{"formula": "Ti3ZrO8", "sg": "I-42m", "xc": "PBE", "remark": "doubtful: it includes the strain energy of another functional's geometry", "energy of mixing from ZrO2 and TiO2 in the P42/nmc structure [meV/atom]": -9.690}
{"formula": "Zr3TiO8", "sg": "I-42m", "xc": "PET-MAD-S 1.6 (machine-learned potential)", "remark": "doubtful: the cell and its end members may not have kept one structure", "energy of mixing from ZrO2 and TiO2 in the P42/nmc structure [meV/atom]": -29.60}
{"formula": "TiZrO4", "sg": "I4_1/a", "xc": "PBE", "remark": "doubtful: the cell and its end members may not have kept one structure", "energy of mixing from ZrO2 and TiO2 in the P42/nmc structure [meV/atom]": -61.12}